With r2SCAN, we obtain for LiAgP2 in Cc (remark: doubtful: the gap is so narrow that the bands may be inverted) a hole effective mass (harmonic mean over directions) of 0.409 m_0.
Calculations on ordered Cd0.75Mg0.25S in R3m with PBEsol yield a hole effective mass (harmonic mean over directions) of 0.377 m_0.
Calculations on ordered chalcopyrite zinc tin phosphide with r2SCAN yield a hole effective mass (harmonic mean over directions) of 0.185 m_0.
With rev-vdW-DF2, we obtain for RbTlF2 in Amm2 (1 + 1 superlattice) (remark: doubtful) a hole effective mass (harmonic mean over directions) of 0.824 m_0.